tetragonal cadmium zinc oxide (CdZnO₂) (I4₁/amd) / r²SCAN+D4 / calculated lowest direct bandgap: 1.729 eV
monoclinic intermetallic Pd₃Au₂Ga₂ (C2/m), -1% axial strain in the [001] direction / DFT-r2SCAN (remark: doubtful: the cells may differ in a second way, such as a distortion that only some of them made, so their differences needn't come from the stated change) / D(E) averaged from about 0.2 eV below to about 0.2 eV above EF: 0.331 states/eV per atom / total energy per atom referenced to zero strain: -4.136 meV per atom / axial stress under uniaxial loading (tensile positive): 0.234 GPa
orthorhombic titanium niobium oxide (Ti₃NbO₈) (Cmmm) / MACE-MPA-0 (machine-learned potential) / lowest Γ-point phonon frequency excluding acoustic modes (imaginary reported as negative): -274.4 cm^-1
cubic intermetallic Ir₂ZnAl (Pm3̄m) / MACE-MPA-0 (machine-learned potential) / mean atomic volume: 13.7 Å³ per atom
triclinic vanadium molybdenum selenide (V₂MoSe₆) (P1), P1 site ordering / rVV10 / mean atomic volume: 21.2 Å³ per atom
orthorhombic intermetallic RhAuCu₄ (Pmmm) / PET-OMAD-S (machine-learned potential) (remark: without LO-TO splitting) / maximum zone-center phonon frequency (no LO-TO splitting): 242 cm^-1
NiAl2Se4 (C2/m) / DFT-r2SCAN (remark: not the ground state; doubtful) / formation enthalpy: -0.65 eV/atom
Ni4AuAgIn6 (P2/m) / PET-OMat-S (machine-learned potential) / bulk modulus B: 90 GPa
tetragonal intermetallic Zr₂Sn (P4/nmm), in the unit cell of Zr₂Ge / PET-MAD-S 1.6 (machine-learned potential) / bulk modulus B: 155 GPa
orthorhombic OF₂ (Pnma), at p = 6 GPa / HSEsol / calculated lowest direct bandgap: 4.946 eV
Chevrel-phase NpMo6Se8 (R-3), +1.5% biaxial strain in the (0001) plane, other dimensions held / DFT-PBEsol / D(E) averaged from about 0.4 eV below to about 0.4 eV above EF: 0.672 states/eV per atom / spin polarization near the Fermi level: 57.94 % / largest single-site spin moment (m_max): 3.756 μ_B / total energy per atom referenced to zero strain: 4.357 meV per atom / ⟨σ∥⟩ (tension positive): 2.341 GPa
SnSi4C (Imm2) / DFT-r2SCAN / D(E) averaged from about 0.2 eV below to about 0.2 eV above EF: 0.112 states/eV per atom